formula	system	theory	remark	electron capture cross-section σn at room temperature via direct multiphonon emission, defect charge q = 0 before capture [cm²]	electron capture cross-section σn at 150 K via direct multiphonon emission, defect charge q = 0 before capture [cm²]	electron capture cross-section σn at 450 K via direct multiphonon emission, defect charge q = 0 before capture [cm²]	Cn (300 K, direct multiphonon capture, defect charge q = 0 before capture) [cm³/s]	Eσ for electron capture near 300 K, initial charge state q = 0 [eV]
c-indium(III) oxide	Cu atom occupying an In lattice site (CuIn), on the In site with 6 O neighbours at a mean 2.18 Å, net spin 2 μB at charge 0 and 1 μB at charge -1, in a metastable form at charge -1	HSE06 + one-dimensional multiphonon theory	such values missed their lab check badly, and real capture can be far faster	1e-15	1.7e-15	7.3e-16	2.6e-08	-0.02